crystal & space group & measured & functional & result \\
\hline
Sr$_{3}$CaS$_{4}$ & P4/mmm, No. 123 & - & evGW0@r2SCAN & calculated band gap E$_{g}$ 4.4 eV \\
CoFeZrSc & P4mm, No. 99 & - & HSE & V/N 15 Å^3/atom \\
Sn3Si3Ge2 & Cm & - & r²SCAN & theoretical density 4.664 g/cm³; mean NN distance 2.521 Å; length of lattice vector a 15.58 Å; lattice parameter b 4.173 Å; c-axis lattice parameter 7.244 Å; ∠(a, c) of the conventional cell 117.7 degrees \\
vacancy-ordered double perovskite cesium hexabromozirconate & - & formation enthalpy = -1665 kJ/mol (298 K) & rev-vdW-DF2 & formation energy -2.0 eV/atom \\